Computed values

tetragonal CrNiN2 [I-42d] was studied in r2SCAN+SOC, where its magnetocrystalline anisotropy energy per unit volume equals -0.40 MJ/m³ and its magnetic anisotropy energy (MAE) equals -0.051 meV per magnetic atom.
Within DFT (r2SCAN), trigonal IrSrTeO6 [P312] is found to have an unsigned on-site spin magnetic moment (Ir, w/ SOC) of 0.36 μB.
monoclinic Y8C5 [C2/m] was studied in DFT (r2SCAN), where its ρ × λ (worst axis) equals 247 ×10⁻¹⁶ Ω m².
Within DFT (r2SCAN), MgNbFeIr [F-43m] is found to have a N(E_F) of 0.52 per eV per atom.
rhombohedral Ta3WP6O24 [R3] (at 300 K) was studied in r2SCAN+U, where its ω at 90% κ_ph accumulation (100 nm grains) equals 147 cm^-1.
Within r2SCAN+rVV10 with HSE06 band edges, the point defect Li_Hg in orthorhombic Hg2GeO4 [Fddd] (in equilibrium with the phases into which the crystal would decompose) is found to have an energy of defect formation with the Fermi level at the gap centre of 1.83 eV.
VRuRhPt [Pmmm] was studied in DFT (r2SCAN), where its quadrupole asymmetry parameter for ruthenium equals 0.14.
cubic ScBiBa2O6 [Fm-3m] (at 300 K) was studied in DFT (r2SCAN), where its median phonon MFP for thermal transport equals 5.1 nm, its median phonon group velocity (heat-carrying modes) equals 2.9 km/s and its median relaxation time τ of the heat carriers equals 2.9 ps.
Within r2SCAN+rVV10, C6H6Cl2FeN2S2 [C2/c] is found to have a mean-field transition temperature T_MF of 35 K, a Curie–Weiss θ of -48 K, a magnon bandwidth W of 3.8 meV and a maximum magnon velocity of 1.9 km/s.
delafossite FeCuO2 was studied in HSE06+D3, where its E_form equals -1.23 eV per atom. When it is measured, the formation enthalpy is -127.3 kcal/mol, or -1.38 eV/atom (single crystal, 298 K).
The point defect Sb_S in monoclinic YSbS3 [P21/m] (site 2e at 0.46 0.25 0.33) was studied in DD-RSH-CAM, where its E(+1/-1) - E_VBM equals 0.86 eV and its E_CBM - E(+1/-1) equals 0.60 eV.
Within r2SCAN with HSE06 band edges, the point defect Cl_O in sinoite (Si2ON2) (in the growth that favours it most) (remark: further charges may be stable) is found to have an energy of defect formation with the Fermi level at the gap centre of 2.10 eV.
Within r2SCAN+SOC, orthorhombic Zn2FeHf3 [Cmmm] is found to have a μ_orb of Fe (spins ∥ c) of 0.047 μB and a Fe orbital moment for magnetization along the b axis of 0.040 μB.
Within r2SCAN+SOC, trigonal PaCrSiO6 [P-31c] is found to have a magnetocrystalline anisotropy energy per unit volume of 0.071 MJ/m³ and a magnetic anisotropy energy (MAE) of 0.042 meV per magnetic atom.
Within r2SCAN+rVV10 with HSE06 band edges, the P42/mmc PtS (100)/R-3m Ge4As2Te7 (0001) heterojunction is found to have a conduction-band edge of PtS above that of Ge4As2Te7 of 1.12 eV.
Within DFT (r2SCAN), CsV3O6(SeO3)2 [P63] is found to have a Cs root mean square displacement (1D RMSD) at 0 K of 0.049 angstrom, a V root mean square displacement (1D RMSD) at 0 K of 0.040 angstrom, a Se root mean square displacement (1D RMSD) at 0 K of 0.039 angstrom and an O root mean square displacement (1D RMSD) at 0 K of 0.060 angstrom.
Within DFT (r2SCAN), monoclinic PdRh2Ba8 [C2/m] is found to have a ρ × λ (worst axis) of 44.3 ×10⁻¹⁶ Ω m² and a spin polarization P of the electric current of 4 %.
tetragonal Ga3AuPt4La2 [P-4m2] was studied in DFT (r2SCAN), where its magnitude of C_Q(Au) equals 34.6 MHz and its maximum gold nuclear quadrupole resonance (NQR) frequency equals 17.3 MHz.
Within DFT (r2SCAN), a-Al2O3/InAs (remark: a learned potential made the glass; this method failed its lab check) is found to have a mass density of the insulator of 3.015 g/cm3 and a high-frequency dielectric constant of the insulator of 2.713.
Within DFT (r2SCAN), hexagonal IrHfGe [P-62m] is found to have a magnitude of C_Q(Ir) of 165 MHz and a maximum iridium nuclear quadrupole resonance (NQR) frequency of 82.6 MHz.
monoclinic RhMn2S6 [C2/m] was studied in r2SCAN+rVV10, where its elastic tensor component C66 equals 16.0 GPa and its elastic tensor component C25 equals 4.0 GPa.
V4Cr3Ir [P4/mmm] was studied in r2SCAN+SOC, where its magnetocrystalline anisotropy energy per unit volume equals 0.72 MJ/m³ and its magnetic anisotropy energy (MAE) equals 0.066 meV per magnetic atom.
In2MoO6 [P42/mnm] was studied in r2SCAN+SOC (remark: The undoped crystal's own electrons and holes change the coefficient by 10 μV/K or more up to 10¹⁸ per cm³ at 900 K, and the second set's often at heavier doping and lower temperature too. Those values hang on the gap, and on giving electrons and holes the same relaxation time. r2SCAN usually makes a gap too narrow. HSE06 gives these bands a gap of 2.32 eV), where its intrinsic carrier concentration at 600 K equals 2.7e+14 cm^-3.
Free carriers (electrons) in tetragonal AlGaBaSe4 [P4/nbm] was studied in HSE06+SOC, where its peak thermoelectric power factor per relaxation time at 600 K equals 11 ×10¹⁰ W/(m K² s) and its peak thermoelectric power factor per relaxation time at 900 K equals 22 ×10¹⁰ W/(m K² s).